[rVV10] HfSnSSe3 (Cm) (remark: doubtful: it relaxed to a cell whose proportions differ from the given one's by over 8%): bulk elastic modulus = 35 GPa
[r2SCAN meta-GGA] ordered Mg0.5Hg0.5Se (R3m, #160): mass per unit volume = 5.703 g/cm3, mean nearest-neighbour distance = 2.605 Å, unit cell dimension a = 4.303 Å, cell length c = 20.86 Å, average Hg-site bond length (4 nearest neighbors) = 2.666 Å
[r2SCAN+D3(BJ)] TiSnO4 (titanium tin oxide) (I4_1md, #109): formation enthalpy = -2.59 eV per atom
[r2SCAN+rVV10] AlSiTe (R-3m): theoretical VBM–CBM gap = 1.14 eV